Computed values

## 312 MAX phase Ti3GeC2
HSEsol results
stiffness matrix element C33: 384 GPa
stiffness matrix element C44: 158 GPa
stiffness matrix element C66: 152 GPa

## CsCl-type cesium iodide (Pm-3m)
revTPSS results
bulk modulus B_0: 10 GPa
expt.: bulk modulus 12.9 GPa (CsCl structure, 298 K, from single-crystal elastic constants)

## TiOCl (Pmmn)
r²SCAN results
cohesive energy E_coh: 5.57 eV per atom

## beryllium carbide (Be2C) (Fm-3m)
B3LYP results
bulk modulus B_0: 208 GPa